DFT results

Compound  Symmetry  Case  Method  Remark  Result
CdZnS2  Pmn21  (110) surface, 6.8 Å film  DFT-HSE06  -  computed minimum vertical band gap 2.964 eV
Pt₄Ni₃Al₂  C2/m  Au substitutional on Pt (next to 4 Al, 4 Ni and 4 Pt), 1 in 16  mBEEF  -  density of states N(E) averaged over approximately EF ± 0.4 eV 0.944 states/eV per atom
SrPdP  P2₁3  (001) face, 12.7 Å film  DFT-HSE06  -  density of states N(E) averaged over approximately EF ± 0.2 eV 0.295 states/eV per atom
Zr₂Co₂Al  Immm  -  DFT-PBEsol  -  density of states N(E) averaged over approximately EF ± 0.2 eV 0.948 states/eV per atom
Ni2AuAgSn4  C2/m  -  DFT-PBEsol  -  Debye characteristic temperature from elastic data 253.2 K
Ag6GaSn  P4/mmm  -  r2SCAN+rVV10  doubtful  density of states N(E) averaged over approximately EF ± 0.4 eV 0.277 states/eV per atom
InAl₂As₃  P1  neutral As vacancy defect (site 4 of 6), 24-atom cell, from the pure elements  PET-OMat-S+D3(BJ) (machine-learned potential)  -  defect formation enthalpy ΔHf 2.4 eV
Zr₃Rh₂AuAl₃  P-62m  (10-10) face, 18.8 Å film  r2SCAN+SOC  doubtful: it includes the strain energy of another functional's geometry  γ_surf 2.1 J/m^2
Y₃PtIn₅  P-62m  (10-10) face, 19.2 Å film  r2SCAN+SOC  -  density of states N(E) averaged over approximately EF ± 0.2 eV 0.412 states/eV per atom
Pd3AgCu2  P4/mmm  neutral Cu vacancy, 24-atom cell  DFT-HSE06  doubtful  density of states N(E) averaged over approximately EF ± 0.4 eV 0.521 states/eV per atom
Ba₂Mg₄Sn₃Sb  P-4m2  Bi substitutional on Sb, 1 in 4  DFT-r2SCAN  -  substitution energy 0.2 eV
TaMo₃S₄Te₄  Pm  Bi substitutional on Te (site 3 of 4), 1 in 8  r2SCAN+rVV10  -  unit-cell parameter a 5.826 Å; cell parameter along the b axis 3.347 Å; lattice parameter c 13.81 Å; doped-site bond distance d_avg, averaged over the 3 nearest neighbours 2.928 Å; volume change per atom 0.091 %
Ti4TaRu3Al2  P4mm  neutral Ru-on-Al antisite (next to 4 Al, 2 Ru and 8 Ti), 40-atom cell  DFT-r2SCAN  -  density of states N(E) averaged over approximately EF ± 0.4 eV 0.742 states/eV per atom
CoPt₂Cu  P4/mmm  (110) face, 3.8 Å film  DFT-HSE06  doubtful: the cells may be in different spin or electronic states, so their differences needn't come from the stated change  density of states N(E) averaged over approximately EF ± 0.2 eV 0.326 states/eV per atom; electron spin polarization in an energy window around EF -12.17 %; maximum atom-resolved spin moment 2.520 Bohr magnetons
Zr₄CO  P2/m  neutral Zr vacancy defect (next to 1 C and 2 O), 24-atom cell, from the pure elements  PET-OMAD-S (machine-learned potential)  -  defect formation enthalpy ΔHf 2.8 eV
Fr₂GeAs₂  C2/c  neutral Ge-on-As antisite, 30-atom cell, from the pure elements  DFT-HSE06  doubtful: it includes the strain energy of another functional's geometry  defect formation enthalpy ΔHf 1.4 eV
HfPdIn  P-62m  (10-10) surface, 19.7 Å film  r2SCAN+SOC  -  E_vac − EF 4.3 eV
Ni₇Al₃  C2/m  (010) face, 5.4 Å film  WC  -  density of states N(E) averaged over approximately EF ± 0.2 eV 0.941 states/eV per atom
HfNi₂Cu  I4/mmm  (100) face, 3.8 Å film  HISS+SOC  -  computed band gap 0.0 eV
ordered Ga₀.₂₅Al₀.₇₅P₀.₅As₀.₅  Amm2  neutral Al vacancy defect (site 2 of 2), 32-atom cell, from the pure elements  SOGGA  doubtful: it includes the strain energy of another functional's geometry  defect formation enthalpy ΔHf 4.3 eV
Ti₄MoCu₃  P4/mmm  Mn substitutional on Mo, 1 in 4  DFT-r2SCAN  doubtful  density of states N(E) averaged over approximately EF ± 0.4 eV 0.829 states/eV per atom; electron spin polarization in an energy window around EF 8.55 %; net spin magnetic moment per cell 8.918 Bohr magnetons; maximum atom-resolved spin moment 1.187 Bohr magnetons
Co3RuAg6Cu6  Pm  -  HSE12  -  density of states N(E) averaged over approximately EF ± 0.4 eV 0.249 states/eV per atom; electron spin polarization in an energy window around EF -8.50 %; maximum atom-resolved spin moment 2.306 Bohr magnetons
Ti₃MoAl₂  P-3m1  (10-10) face, 3.9 Å film  DFT-HSE06  -  density of states N(E) averaged over approximately EF ± 0.2 eV 0.815 states/eV per atom
WVO₄  Pbcn  (010) face, 16.6 Å film  WC  not the ground state  E_vac − EF 4.9 eV